crystal & system & functional & remark & result \\
\hline
amorphous oxide with a metal composition of In:Ga:Zn = 5:1:6 & Zn atom (neighbours O at 1.90, 1.90, 1.97 and 2.16 Å; nearest metal Zn at 2.99 Å), sample 2, generated by quenching, no defect introduced & r2SCAN ΔSCF & not checked against measurements; a learned potential made the glass & Zn 2p chemical shift in binding energy, referenced to the average of all Zn sites in the defect-free film -0.04 eV \\
amorphous InGaZnO4 & Zn atom (with a share of the trapped electrons; neighbours O at 2.02, 2.02 and 2.03 Å; nearest metal In at 2.50 Å; 5.41 Å from the defect) at an O vacancy holding one H (charge -1; as H on metal; the missing O was bonded to 1 In and 3 Zn; nearest metals Zn at 1.7 Å, Zn at 1.9 Å, Zn at 2.6 Å, In at 3.1 Å and Ga at 3.3 Å) & LAK ΔSCF on r2SCAN geometries & not checked against measurements; a learned potential made the glass; metals trap two of the electrons, and in HSE06 such forms are almost never as stable as charge +1; without the cell's charged background, about 0.2 eV higher per unit of positive charge & Zn 2p chemical shift in binding energy, referenced to the average of all Zn sites in the defect-free film 0.19 eV \\
amorphous ternary oxide containing gallium and zinc in a mole ratio of 1 to 2 & metal atom (of those within 4 Å) whose 1s level changes most at an O vacancy (charge +2) & LAK ΔSCF on r2SCAN geometries & not checked against measurements; a learned potential made the glass; without the cell's charged background, about 0.2 eV higher per unit of positive charge; some sites include a lasting rearrangement of the glass & mean Zn 2p core-level binding-energy shift over 6 Zn sites (relative to the Zn mean in the defect-free film) 0.59 eV; Zn 2p XPS binding-energy shift from the element's average in the defect-free film (lowest of 6 sites occupied by Zn) 0.16 eV; shift in Zn 2p core-electron binding energy (ΔCEBE) from the Zn average of the film without defects, maximum of 6 zinc sites 1.09 eV \\
amorphous ternary oxide containing indium and zinc in a mole ratio of 1 to 5 & Zn atom (neighbours O at 1.86, 1.93 and 1.96 Å; nearest metal Zn at 2.85 Å; 3.99 Å from the defect) at interstitial H (charge +1; as a hydroxyl; nearest metals Zn at 2.3 Å, Zn at 2.4 Å, Zn at 2.4 Å, Zn at 2.5 Å and Zn at 2.9 Å) & LAK ΔSCF on r2SCAN geometries & not checked against measurements; a learned potential made the glass; includes a lasting rearrangement of the glass; without the cell's charged background, about 0.2 eV higher per unit of positive charge & Zn 2p chemical shift in binding energy, referenced to the average of all Zn sites in the defect-free film 0.57 eV \\
amorphous ternary oxide containing indium and zinc in a mole ratio of 1 to 3 & Zn atom (neighbours O at 1.94, 1.96 and 2.10 Å; H at 1.57 Å; nearest metal Zn at 2.82 Å; 1.57 Å from the defect) at an O vacancy holding one H (charge -1; as H on metal; the missing O was bonded to 1 In and 3 Zn; nearest metals In at 1.4 Å, Zn at 1.8 Å, Zn at 2.1 Å, Zn at 2.7 Å and Zn at 3.3 Å) & LAK ΔSCF on r2SCAN geometries & not checked against measurements; a learned potential made the glass; it may ionize in a larger cell; metals trap two of the electrons, and in HSE06 such forms are almost never as stable as charge +1; without the cell's charged background, about 0.2 eV higher per unit of positive charge & Zn 2p chemical shift in binding energy, referenced to the average of all Zn sites in the defect-free film -0.12 eV \\
wurtzite ZnO & oxygen monovacancy, charge 0, atom: Zn with 3 O at 2.00 Å, 1.7 Å from the defect & HSE06 ΔSCF on r2SCAN geometries & such values missed their lab check, which had only other elements & ΔBE(Zn 2p) vs. defect-free bulk 0.41 eV \\
amorphous ternary oxide containing indium and zinc in a mole ratio of 1 to 2 & Zn atom (neighbours O at 1.96, 1.99, 2.01 and 2.09 Å; nearest metal Zn at 3.03 Å), sample 1, generated by quenching, no defect introduced & HSE06 ΔSCF on r2SCAN geometries & not checked against measurements; a learned potential made the glass & Zn 2p chemical shift in binding energy, referenced to the average of all Zn sites in the defect-free film 0.07 eV \\
amorphous oxide with a metal composition of In:Ga:Zn = 2:1:2 & Zn atom (neighbours O at 1.94, 1.95 and 1.96 Å; H at 1.69 Å; nearest metal In at 2.90 Å; 1.69 Å from the defect) at an O vacancy holding one H (charge +1; as H on metal; the missing O was bonded to 3 In and 1 Zn; nearest metals Zn at 1.8 Å, In at 2.2 Å, In at 2.4 Å, In at 2.6 Å and In at 3.2 Å) & r2SCAN ΔSCF & not checked against measurements; a learned potential made the glass; without the cell's charged background, about 0.2 eV higher per unit of positive charge & Zn 2p chemical shift in binding energy, referenced to the average of all Zn sites in the defect-free film 0.07 eV \\
amorphous ternary oxide containing gallium and zinc in a mole ratio of 1 to 5 & Zn atom (neighbours O at 1.96, 2.03 and 2.03 Å; H at 1.65 Å; nearest metal Zn at 2.77 Å; 1.65 Å from the defect) at interstitial H (charge -1; as H on metal; nearest metals Zn at 1.6 Å, Zn at 1.8 Å, Zn at 2.6 Å, Ga at 2.9 Å and Zn at 3.2 Å) & r2SCAN ΔSCF & not checked against measurements; a learned potential made the glass; usually not the lowest form at this charge; without the cell's charged background, about 0.2 eV higher per unit of positive charge & Zn 2p chemical shift in binding energy, referenced to the average of all Zn sites in the defect-free film 0.22 eV \\
amorphous oxide with a metal composition of In:Ga:Zn = 2:1:3 & Zn atom (neighbours O at 1.93, 1.99, 2.14 and 2.36 Å; H at 1.77 Å; nearest metal Zn at 2.88 Å; 1.77 Å from the defect) at an O vacancy holding one H (charge +1; as H on metal; the missing O was bonded to 2 In and 1 Zn; nearest metals Zn at 1.8 Å, In at 2.0 Å, In at 2.3 Å, In at 3.3 Å and Zn at 3.5 Å) & HSE06 ΔSCF on r2SCAN geometries & not checked against measurements; a learned potential made the glass; without the cell's charged background, about 0.2 eV higher per unit of positive charge & Zn 2p chemical shift in binding energy, referenced to the average of all Zn sites in the defect-free film 0.31 eV \\
amorphous oxide with a metal composition of In:Ga:Zn = 1:3:2 & Zn atom (neighbours O at 2.01, 2.04, 2.05, 2.19 and 2.33 Å; nearest metal Zn at 2.93 Å; 2.93 Å from the defect) at interstitial H (charge +1; as a hydroxyl; nearest metals Ga at 2.4 Å, Zn at 2.5 Å, Zn at 2.8 Å, Zn at 2.9 Å and Zn at 2.9 Å) & r2SCAN ΔSCF & not checked against measurements; a learned potential made the glass; without the cell's charged background, about 0.2 eV higher per unit of positive charge & Zn 2p chemical shift in binding energy, referenced to the average of all Zn sites in the defect-free film 0.50 eV \\
amorphous oxide with a metal composition of In:Ga:Zn = 1:2:1 & Zn atom (with a share of the trapped electrons; neighbours O at 1.95, 1.99 and 2.07 Å; nearest metal In at 2.67 Å; 1.75 Å from the defect) at an O vacancy holding one H (charge -1; as H on metal; the missing O was bonded to 3 Ga; nearest metals In at 1.6 Å, Zn at 1.7 Å, In at 2.6 Å, Ga at 2.7 Å and Zn at 3.9 Å) & LAK ΔSCF on r2SCAN geometries & not checked against measurements; a learned potential made the glass; metals trap two of the electrons, and in HSE06 such forms are almost never as stable as charge +1; without the cell's charged background, about 0.2 eV higher per unit of positive charge & Zn 2p chemical shift in binding energy, referenced to the average of all Zn sites in the defect-free film -0.06 eV \\
amorphous ternary oxide containing indium and zinc in a mole ratio of 2 to 1 & random atom, defect-free & r2SCAN ΔSCF & not checked against measurements; a learned potential made the glass & Zn 2p XPS binding-energy shift from the element's mean in the defect-free film (4-site average) -0.35 eV; Eb(Zn 2p, lowest of 4 sites) − Eb(Zn 2p, defect-free film mean) -0.55 eV; Zn 2p core-level shift (CLS) from the mean Zn 2p BE of the defect-free film, maximum across 4 sites -0.09 eV; Zn 2p ΔBE spread (1σ over 4 sites) 0.21 eV \\
amorphous oxide with a metal composition of In:Ga:Zn = 4:1:1 & Zn atom (neighbours O at 1.92, 1.95, 2.15 and 2.24 Å; H at 1.91 Å; nearest metal In at 2.76 Å; 1.9 Å from the defect) at an O vacancy holding one H (charge +1; as H on metal; the missing O was bonded to 3 In and 1 Zn; nearest metals Zn at 1.9 Å, In at 2.1 Å, In at 2.2 Å, In at 2.4 Å and In at 3.6 Å) & HSE06 ΔSCF on r2SCAN geometries & not checked against measurements; a learned potential made the glass; without the cell's charged background, about 0.2 eV higher per unit of positive charge & Zn 2p chemical shift in binding energy, referenced to the average of all Zn sites in the defect-free film 0.67 eV \\
amorphous oxide with a metal composition of In:Ga:Zn = 1:1:2 & Zn atom (neighbours O at 1.88, 1.93 and 2.16 Å; H at 1.67 Å; nearest metal In at 3.00 Å; 1.67 Å from the defect) at interstitial H (charge -1; as H on metal; nearest metals Zn at 1.7 Å, Zn at 1.9 Å, In at 2.2 Å, Zn at 2.7 Å and Ga at 3.5 Å) & LAK ΔSCF on r2SCAN geometries & not checked against measurements; a learned potential made the glass; usually not the lowest form at this charge; without the cell's charged background, about 0.2 eV higher per unit of positive charge & Zn 2p chemical shift in binding energy, referenced to the average of all Zn sites in the defect-free film -0.05 eV \\
amorphous Al2O3/amorphous InGaZnO4 heterostructure & Zn atom (bonded to 4 O at 1.92 to 2.06 Å; 6.7 Å into the amorphous InGaZnO4 from the interface) in a stack & HSE06 ΔSCF & atoms' shifts narrowly missed their lab check; one small model of the interface & Zn 2p chemical shift from the average binding energy in the bulk-like region of the amorphous InGaZnO4 -0.03 eV \\